With MVS, we obtain for CaTlSbBr2Cl4 (C2) (remark: doubtful) a conduction-band effective mass of 1.21 m₀.

Calculations on InBAl3N5 (R3m) with r2SCAN yield a conduction-band effective mass of 0.36 m₀.

Calculations on Na2BaSrBi2 (P-4m2) with PBEsol yield a conduction-band effective mass of 0.13 m₀.

With PBEsol, we obtain for stannite Ag2ZnGeS4 a conduction-band effective mass of 0.11 m₀.

With PBEsol, we obtain for CsIn4I5 (I4/m) a conduction-band effective mass of 0.43 m₀.

With r²SCAN+rVV10, we obtain for Ti2Si3C5 (I-4m2) a conduction-band effective mass of 0.45 m₀.

With HSE06, we obtain for Fr2Na3I2Br3 (C2/m) a conduction-band effective mass of 0.32 m₀.

With r2SCAN, we obtain for Cs2Ag2SeTe (P4mm) a conduction-band effective mass of 0.21 m₀.

With PBEsol, we obtain for MgHgZnSe3 (Cm) a conduction-band effective mass of 0.08 m₀.

Calculations on SrSn2Te3 (P-3m1) with HSE06 yield a conduction-band effective mass of 0.18 m₀.

With r2SCAN, we obtain for LuGe2NbO8 (I-4) (remark: doubtful) a conduction-band effective mass of 2.75 m₀.

With r2SCAN, we obtain for BaSr3H4P4 (Imm2) a conduction-band effective mass of 0.56 m₀.

Calculations on Pb2Zn2Se3Te (C2) with PBEsol yield a conduction-band effective mass of 0.43 m₀.

With r²SCAN-L, we obtain for Ca2Cu4Se3S (Cm) a conduction-band effective mass of 0.16 m₀.

Calculations on GaAl2B2As5 (R3m) with r2SCAN yield a conduction-band effective mass of 0.23 m₀.

Calculations on CsK3Zn2Se4 (Cm) with LDA yield a conduction-band effective mass of 0.23 m₀.

With rVV10, we obtain for YLu2F3Br6 (C2/m) a conduction-band effective mass of 0.66 m₀.

With PBEsol, we obtain for Cs4BeBi2 (R-3m) a conduction-band effective mass of 0.24 m₀.

With SG4, we obtain for Ga2Al3As5 (R3m) a conduction-band effective mass of 0.07 m₀.

With PBEsol, we obtain for Fr2LuAgBr6 (Fm-3m) a conduction-band effective mass of 0.25 m₀.

With r2SCAN, we obtain for KSrP (R-3m) a conduction-band effective mass of 0.25 m₀.

With SOGGA, we obtain for Mg3Zn3HfO8 (C2/m) a conduction-band effective mass of 0.26 m₀.

Calculations on Fr2Li3IBr4 (Cm) with SOGGA yield a conduction-band effective mass of 0.31 m₀.

With r²SCAN+rVV10, we obtain for Mg2HgZn3O6 (P3m1) (remark: doubtful: the gap is so narrow that the bands may be inverted) a conduction-band effective mass of 0.19 m₀.